First-principles data

compound & symmetry & system & theory & remark & surface energy per unit area [J m⁻²] \\
\hline
(121) Co$_{4}$Ni surface & I4/m, tetragonal & - & DFT (r2SCAN) & - & 2.27 \\
(111) KNa$_{2}$P surface & Fm$\bar{3}$m, cubic & - & DFT (r2SCAN) & - & 0.33 \\
(101) LiFe$_{2}$Mo$_{3}$N$_{6}$ surface & Cmcm, orthorhombic & - & DFT (PBEsol) & - & 2.04 \\
Cs2LaF5 & Pnma & (001) surface & DFT (r2SCAN) & - & 0.26 \\
(001) Ti$_{2}$TcO$_{6}$ surface & P2/m, monoclinic & - & DFT (r2SCAN) & - & 0.96 \\
(010) Be$_{4}$BO$_{4}$N surface & Cmc2$_{1}$, orthorhombic & - & DFT (r2SCAN) & - & 0.97 \\
(10$\bar{1}$4) As$_{2}$PoTe$_{2}$ surface & R$\bar{3}$m, rhombohedral & - & r2SCAN+D4 & perhaps lowered by a distortion & 0.26 \\
(211) Pa$_{3}$N$_{4}$ surface & I$\bar{4}$3d, cubic & - & DFT (r2SCAN) & - & 1.23 \\
(02$\bar{2}$1) LiSbF$_{6}$ surface & R$\bar{3}$, rhombohedral & - & DFT (r2SCAN) & - & 0.26 \\
(10$\bar{1}$1) FeRu$_{3}$ surface & P$\bar{6}$m2, hexagonal & - & DFT (r2SCAN) & - & 2.88 \\
TiNb3S6 & P6322 & (0001) surface & DFT (r2SCAN) & - & 0.98 \\
Cr5B3 & I4/mcm & (213) surface, no spin & DFT (r2SCAN) & - & 3.45 \\
(10$\bar{1}$2) Ti$_{2}$Cr$_{2}$AlC$_{3}$ MAX phase surface & - & - & DFT (PBEsol) & - & 2.34 \\
(110) NO$_{2}$ surface & P$\bar{1}$, triclinic & - & r2SCAN+rVV10 & - & 0.20 \\
Rb3Cu2O5 & Cmcm & (001) surface & DFT (r2SCAN) & - & 0.21 \\
(011) FeTaO$_{4}$ surface & Cm, monoclinic & - & DFT (r2SCAN) & may be polar & 0.76 \\
(100) Ba$_{2}$Sb$_{2}$Te$_{5}$ surface & P2$_{1}$2$_{1}$2$_{1}$, orthorhombic & - & DFT (r2SCAN) & - & 0.28 \\
(01$\bar{1}$8) HfN surface & R$\bar{3}$m, rhombohedral & - & DFT (r2SCAN) & - & 1.99 \\
(0001) Nb$_{3}$VSe$_{8}$ surface & R3m, rhombohedral & - & r2SCAN+rVV10 & - & 0.18 \\
(110) Fe$_{2}$MnSn surface & Cmcm, orthorhombic & - & DFT (r2SCAN) & - & 1.16 \\
(101) CuAl$_{2}$PN$_{4}$ surface & I$\bar{4}$2m, tetragonal & - & DFT (r2SCAN) & may be polar & 2.57 \\
(211) Cu$_{4}$VSe$_{4}$ surface & P$\bar{4}$3m, cubic & - & DFT (r2SCAN) & - & 0.41 \\
(110) SbAs surface & Pbam, orthorhombic & - & r2SCAN+rVV10 & - & 0.31 \\
(10$\bar{1}$) La$_{2}$CuNiO$_{5}$ surface & P2/c, monoclinic & - & r2SCAN+U & may be polar & 1.72 \\
(031) Cu$_{2}$Au$_{5}$Al surface & Pbam, orthorhombic & - & DFT (r2SCAN) & - & 1.08 \\
Ca2Ru3O8 & C2/m & (100) surface & DFT (r2SCAN) & - & 1.07 \\
(100) Be$_{4}$Ga$_{2}$Ge$_{3}$SiN$_{10}$ surface & P2$_{1}$, monoclinic & - & DFT (r2SCAN) & - & 1.97 \\
(11$\bar{2}$2) Al$_{2}$W$_{3}$N$_{6}$ surface & P6$_{3}$22, hexagonal & - & DFT (r2SCAN) & - & 2.99 \\
(110) TlCu$_{2}$AsS$_{4}$ surface & I$\bar{4}$2m, tetragonal & - & r2SCAN+rVV10 & - & 0.28 \\
(01$\bar{1}$1) FeIr$_{2}$ surface & P$\bar{3}$m1, trigonal & - & DFT (r2SCAN) & - & 2.29 \\
(20$\bar{1}$) Sr$_{2}$FeRuO$_{6}$ surface & C2/m, monoclinic & - & DFT (r2SCAN) & may be polar & 1.43 \\
(110) CeSiC$_{2}$ surface & I$\bar{4}$2d, tetragonal & - & DFT (r2SCAN) & - & 1.35 \\